Calculated properties

KRhRuCl6 (P312) was studied in r2SCAN+rVV10, where its E(VB) − E(VB−1) equals 0.00 eV.

Mg₃IO₆ (R3̄) was studied in r2SCAN, where its E(VB) − E(VB−1) equals 2.12 eV.